AuMgPtZn (F-43m, No. 216) by r2SCAN → colour CIELAB (L*) 82, colour CIELAB (a*) 11, colour CIELAB (b*) 0.00, colour CIELAB (C*) 11
CuGeRhS4 (Imma, No. 74) by r2SCAN → elastic constant (C11) 183 GPa, elastic constant (C12) 57.3 GPa, elastic constant (C13) 74.0 GPa, elastic constant (C22) 188 GPa, elastic constant (C23) 78.0 GPa, elastic constant (C33) 165 GPa
Rb2NaCmF6 (I4/m, No. 87) by HSE06 → calculated least direct gap 6.09 eV, calculated band gap with spin-orbit coupling 5.31 eV
Br8InTi2 (C2/m, No. 12) by r2SCAN+U+rVV10 → energy above hull 176 meV/atom, density 3.70 g/cm³
La3GeSi (Pmmn) by r2SCAN → volume 29 Å³/atom
Ba7O15Ta3 (P1, No. 1) by r2SCAN shifted to the HSE06 gap → calculated onset above band gap 0.05 eV, onset of direct absorption at 10 per μm 6.31 eV, direct absorption at 589 nm 0.00 per μm, efficiency of an ideal solar cell 0.5 μm thick by direct absorption 18.4 %
AgAlMgSc (F-43m, No. 216) by r2SCAN → energy of formation -0.3 eV/atom
ordered Mg0.5Zn2.5Ag2 (P4/mmm, No. 123) by r2SCAN → mean Bader charge (Mg) 1.55 e, mean Bader charge (Ag) -0.35 e, mean Bader charge (Zn) -0.03 e
BaCe(PO4)2 (C2/c) by r2SCAN with spin–orbit coupling → r2SCAN gap with the coupling 1.62 eV
AgCuLa2 (Pmn21, No. 31) by r2SCAN → reflectance (450 nm) 48 %, reflectance (550 nm) 58 %, reflectance (633 nm) 63 %, reflectance (650 nm) 64 %
dicalcium ruthenate (Cmce, No. 64) by r2SCAN → log moment slope with log volume 0.04, hydrostatic bulk modulus 157 GPa
Mg3Y4 (I4/mmm, No. 139) by r2SCAN → interband ε2 (3 eV) 6.8, interband ε2 (5 eV) 3.3
CrS4SnTl (Pm, No. 6) by r2SCAN+rVV10 → largest spin moment within a sphere 2.75 μB
Fe8GaZr3 (R3m, No. 160) by r2SCAN → states at the Fermi level 0.56 per eV per atom
Cu2N4Sr5 (P4/ncc, No. 130) by r2SCAN → energy of formation -0.6 eV/atom
WCoP8 (P-31c) by r2SCAN → reflectance (450 nm) 47 %, reflectance (550 nm) 48 %, reflectance (633 nm) 50 %, reflectance (650 nm) 50 %